Calculations on Sc on Hf's site next to Ta on Hf's site in HfZrO4 in Pc (polar orthorhombic phase, Hf and Zr in alternate (001) planes, charge +1, spin 1/2, about C1 symmetry) with PBEsol on HSE06 geometries yield a total hafnium spin population of -0.01 electrons, a total oxygen spin population of 1.04 electrons, a total scandium spin population of -0.01 electrons, a total tantalum spin population of 0.00 electrons and a total zirconium spin population of -0.02 electrons.
With hybrid DFT (HSE06), we obtain for an O–Sn defect pair (O(i)–Sn(Hf)) in monoclinic HfO2 in #14 (-1 charge state, S = 1/2, symmetry close to C1) (remark: this charge is never the stable one) a total hafnium spin population of -0.04 electrons, a total oxygen spin population of 1.04 electrons and a total tin spin population of 0.00 electrons.